{"compound": "pristine W(110)", "system": "reaction [C3H5O]* + Hf(NMe2)4 → NMe2* + [C3H5O]Hf(NMe2)3* (Hf(NMe2)4 = tetrakis(dimethylamido)hafnium) at a full inhibitor layer of acetone (bound by acetone → C3H5O* + ½ H2; 4.7 per nm²), less one molecule per cell,, surface cell area 1.48 nm², p = 10 Pa", "method": "transition-state theory on r²SCAN+rVV10", "remark": "not checked against measurements; an unconfirmed saddle; the product can fall back, so it assumes a further step that takes 1 s; with estimated vibrations", "log10 of the site-normalised net rate (s⁻¹) at 150 °C, parallel reactions not considered": -17.0, "log10 of the site-normalised net rate (s⁻¹) at 250 °C, parallel reactions not considered": -17.3, "log10 of the site-normalised net rate (s⁻¹) at 350 °C, parallel reactions not considered": -17.7}
{"compound": "methylated amorphous SiO2 with 2.8 × 10¹⁴ Si-CH3/cm² and 1.4 × 10¹⁴ OH/cm² (SiOCH model)", "system": "reaction O-H* + TiI4 → O-TiI3* + HI at a full inhibitor layer of (dimethylamino)trimethylsilane (bound by SiMe3(NMe2) + H* → SiC3H9* + C2H7N; 0.7 per nm²), 1.45 nm² supercell", "method": "r²SCAN+rVV10", "remark": "one patch of a glass that a learned potential made; the slab may have a lower form", "dTS(H–I), reacting atoms [Å]": 1.82, "dTS(Ti–O), reacting atoms [Å]": 1.90, "dTS(O–H), reacting atoms [Å]": 1.30, "dTS(Ti–I), reacting atoms [Å]": 3.40}